Simulation summary

| Crystal | Space group | System | Functional | Remark | Result |
|---|---|---|---|---|---|
| FeCo3Au3 | Cm | ε_[100] = +1.5%, uniaxial | HSE06 hybrid DFT | doubtful: the cells may be in different spin or electronic states, so their differences needn't come from the stated change | density of states within about 0.2 eV of the Fermi level 0.277 states/eV per atom; spin polarisation near the Fermi level -25.75 %; largest spin moment on one atom 3.384 μB |
| Ru4NiCu3Al8 | Amm2 | under biaxial strain of +0.5% in the (010) plane | WC | - | density of states within about 0.4 eV of the Fermi level 0.350 states/eV per atom |
| Sc2Al2B3N7 | Imm2 | - | TASK | - | mean electron effective mass 0.53 m_e |
| CO2 | Pa-3 | - | optB88-vdW | doubtful | hole mass (harmonic mean over directions) 4.015 m_e |
| InGaSb2 | P4/mmm | ε_[110] = +1%, uniaxial | DFT-LDA | doubtful: the k-mesh, or the interpolation on it, may be too coarse | energy relative to the unstrained cell 0.922 meV/atom; uniaxial stress, positive in tension 1.056 GPa |
| Sc2Mn4SiGeC2 | Amm2 | +6.75% shear deformation between [100] and [001] | DFT (PBEsol) | - | density of states within about 0.2 eV of the Fermi level 0.644 states/eV per atom; spin polarisation near the Fermi level 1.41 %; largest spin moment on one atom 1.128 μB; energy relative to the unstrained cell 13.26 meV/atom; shear stress 4.972 GPa |
| Mo2ZrSnS8 | P2/m | - | rev-vdW-DF2 | - | volume 20 Å³/atom |
| Hf2NbGa | Cmcm | in the unit cell of Hf2NbAl | PET-OMat-S (machine-learned potential) | - | shear modulus (Hill average) 42.68 GPa; Young's modulus (Hill average) 114.0 GPa; Poisson's ratio (Hill average) 0.335; longitudinal speed of sound in a polycrystal 3.947 km/s; transverse speed of sound in a polycrystal 1.965 km/s; elastic Debye temperature 243.8 K |